Computed values

PdPtZn2 in P4/mmm | r2SCAN | stiffness matrix element C11: 288 GPa | stiffness matrix element C12: 106 GPa | stiffness matrix element C13: 153 GPa | stiffness matrix element C33: 212 GPa | stiffness matrix element C44: 88.4 GPa | stiffness matrix element C66: 62.4 GPa